Calculated properties

formula, symmetry, case, functional, remark, result
rhombohedral LaAlO₃, "R3̄c, #167", Hᵢ–V(Al) center, r²SCAN, the host may rearrange around v_Al–H_i(0); a level of v_Al–H_i may be missing, metastable (-1/0) acceptor level above the valence band 0.13 eV
Mg₅IrAu intermetallic, "P4/mmm, #123", Ir-193 Mossbauer data, r²SCAN, -, quadrupole splitting (QS) at the Ir site -0.34 mm/s; zz component of the Ir electric-field-gradient tensor in its principal axis system -2.22 ×10²¹ V/m²; electric field gradient asymmetry η at the iridium nucleus 0.00
delta-WO₃, -, "Nb(W) defect, 2i site, fractional coordinates 0.25, 0.52, 0.22, growth regime where this defect forms most readily", r²SCAN with HSE06 band edges, -, "defect formation energy ΔH_D,q (q = -1, E_F = E_V) 2.64 eV"
TiCoIrPt intermetallic, "Pmmm, #47", -, r²SCAN, -, zz component of the Ir electric-field-gradient tensor in its principal axis system 13.9 ×10²¹ V/m²; electric field gradient asymmetry η at the iridium nucleus 0.38; magnitude of C_Q(Ir) 275 MHz; highest-frequency Ir NQR line 141 MHz
MnVSe3, P21/m, -, r²SCAN, -, saturation magnetisation μ_0M_s 0.68 T; DOS spin polarization at E_F 100 %
NaCu₂(SeO₄)₂(OH)₂, "C2/m, #12", -, r²SCAN, -, average electron effective mass 4.50 m0
Pd₅Au₂Ga intermetallic, "I4/mmm, #139", -, r²SCAN, -, zz component of the Au electric-field-gradient tensor in its principal axis system 1.74 ×10²¹ V/m²; electric field gradient asymmetry η at the gold nucleus 0.00; magnitude of C_Q(Au) 23.0 MHz; highest-frequency Au NQR line 11.5 MHz
MgTi₃ intermetallic, "P6̄m2, #187", -, r²SCAN + spin-orbit coupling, -, magnetocrystalline anisotropy constant 0.013 MJ/m³; magnetic anisotropy energy (MAE) 0.0030 meV per magnetic atom
Cu3Au3Ga, P63/m, -, r²SCAN, -, zz component of the Au electric-field-gradient tensor in its principal axis system 3.92 ×10²¹ V/m²; electric field gradient asymmetry η at the gold nucleus 0.85
double perovskite Pr₂MgIrO₆, -, -, r²SCAN, -, magnitude of C_Q(Ir) 565 MHz; highest-frequency Ir NQR line 284 MHz
6H SiC(0001)B on Cmcm TlI(010), -, -, r²SCAN+rVV10, -, ideal work of separation (W_sep) 0.47 J/m2; smallest cross-interface atomic separation 2.49 Å; interface dipole potential step ΔV 0.59 eV
Al₀.₈Ta₀.₂O₁.₇–GaN interface, -, -, r²SCAN with hybrid band edges, a learned potential made the glass; this method missed its lab check, valence band discontinuity (barrier for holes) 1.183 eV
Be₂Si₂AsP₃, "C2, #5", -, r²SCAN + spin-orbit coupling, -, intrinsic Seebeck coefficient along the direction of highest electrical conductivity at 600 K -173 μV K⁻¹; undoped Seebeck coefficient along the second-best conducting direction at 600 K 119 μV K⁻¹; intrinsic S at T = 600 K along the principal axis with the smallest σ 89 μV K⁻¹
ZnAlON, "Pmc2₁, #26", "Si(Al) defect, in equilibrium with the host's decomposition products", r²SCAN with HSE06 band edges, -, E_form (E_F at midgap) 0.51 eV
potassium telluride K₂Te, "Fm3̄m, #225", "Cuᵢ defect, under the most favorable growth conditions for the defect", r²SCAN+rVV10 with HSE06 band edges, -, "defect formation energy ΔH_D,q (q = +3, E_F = E_V) 0.93 eV"
ordered Hf₀.₅Ti₁.₅Mn, "P4/mmm, #123", -, r²SCAN, -, mean spins by Hirshfeld partitioning (Mn) 2.55 μB
CsTa₃O₆(SeO₃)₂, "P3̄m1, #164", "Mo(Ta) defect, 2d site at (1/3, 2/3, 0.3), at the chemical potential limit minimizing the defect formation energy", r²SCAN with HSE06 band edges, further charges may be stable, E_form (E_F at midgap) -0.46 eV
RhPd₃Pt₃ intermetallic, "R3̄, #148", -, r²SCAN, -, zz component of the Pt electric-field-gradient tensor in its principal axis system -1.72 ×10²¹ V/m²; electric field gradient asymmetry η at the platinum nucleus 0.31
Zr₂MnAg intermetallic, "P4/mmm, #123", -, r²SCAN + spin-orbit coupling, -, orbital magnetic moment of zirconium with spins along c -0.021 μB; orbital magnetic moment of manganese with spins along c -0.003 μB; Zr orbital moment for magnetization along the a axis -0.012 μB; Mn orbital moment for magnetization along the a axis 0.000 μB
MgS₂O₆F₂, "P3̄, #147", at a temperature of 300 K, r²SCAN+rVV10, -, "phonon thermal conductivity (κ_ph) 2.4 W/mK; lattice thermal conductivity without isotope scattering 2.4 W/mK; κ_L at 100 nm grain size 2.0 W/mK; lattice thermal diffusivity (D_lat) 1.2 mm²/s; anharmonic linewidth/frequency (heat-capacity-weighted, %) 2.5"
lithium strontium phosphide Li₄SrP₂, "R3̄m, #166", V(Sr) defect, r²SCAN with HSE06 band edges, further charges may be stable, (0/+2) transition level above the valence band 0.26 eV; (0/+2) transition level below the conduction band 1.39 eV; (-2/0) transition level above the valence band 0.28 eV; (-2/0) transition level below the conduction band 1.37 eV
Mn2IrPt9, P4/mmm, -, r²SCAN, -, zz component of the Ir electric-field-gradient tensor in its principal axis system -1.27 ×10²¹ V/m²; electric field gradient asymmetry η at the iridium nucleus 0.00
Rb8Br3Cl4, C2/m, -, r²SCAN+rVV10, -, DOS effective mass m_d* of the conduction band 0.71 m0; effective density of states for electrons at T = 300 K 1.5e+19 per cm³; E(next same-spin CB) − E(lowest CB) 0.99 eV; effective mass (holes) 3.5 m0; density of states effective mass of holes 3.5 m0; N_V (300 K) 1.7e+20 per cm³
barium zinc niobium oxide Ba₃ZnNb₂O₉, "P3̄m1, #164", "W(Nb) defect, under the most favorable growth conditions for the defect", r²SCAN with HSE06 band edges, further charges may be stable, E_form (E_F at midgap) -1.12 eV
Ti4VIr3, Pmmm, -, r²SCAN + spin-orbit coupling, -, orbital magnetic moment of vanadium with spins along c 0.002 μB; orbital moment μ_L of V for b-axis magnetisation 0.005 μB
Cu2SnO3, Imm2, holes, HSE06 + spin-orbit coupling, -, highest power factor normalised by the relaxation time at 300 K 7.2 ×10¹⁰ W/(m K² s); highest power factor normalised by the relaxation time at 600 K 12 ×10¹⁰ W/(m K² s); highest power factor normalised by the relaxation time at 900 K 11 ×10¹⁰ W/(m K² s)
tantalum vanadium boride TaVB₃, "Cmcm, #63", -, r²SCAN, -, ħω of the lowest plasmon 23.08 eV
Cs2HgSn3Se8, P212121, -, r²SCAN+rVV10, -, zz component of the Hg electric-field-gradient tensor in its principal axis system 5.62 ×10²¹ V/m²; electric field gradient asymmetry η at the mercury nucleus 0.57; magnitude of C_Q(Hg) 52.6 MHz; highest-frequency Hg NQR line 27.7 MHz
bismuth indium selenide Bi₂In₂Se₅, "P3̄m1, #164", valence-band holes, r²SCAN + spin-orbit coupling, "The undoped crystal's own electrons and holes change the coefficient by 10 μV/K or more up to 10²⁰ per cm³ at 300 K, up to 10²¹ at 600 K and up to 10²¹ at 900 K, and the second set's often at heavier doping and lower temperature too. Those values, of which some even have their sign reversed, hang on the overlap, and on giving electrons and holes the same relaxation time. r2SCAN can close a real gap. HSE06 gives these bands no gap", Seebeck coefficient at 300 K and a carrier concentration of 1e+19 cm⁻³ 6 μV K⁻¹
thallium lead chloride Tl₃PbCl₅, "P4₁, #76", -, r²SCAN+rVV10 and r²SCAN, -, electron polaron mass 3.3 m0
La₆AuIn₂ intermetallic, "P6̄2m, #189", -, r²SCAN, -, zz component of the Au electric-field-gradient tensor in its principal axis system 31.4 ×10²¹ V/m²; electric field gradient asymmetry η at the gold nucleus 0.07; magnitude of C_Q(Au) 415 MHz; highest-frequency Au NQR line 208 MHz
strontium lead plutonium oxide Sr₂PbPuO₆, "P2₁/c, #14", -, r²SCAN, -, calculated SOC-corrected band gap 1.13 eV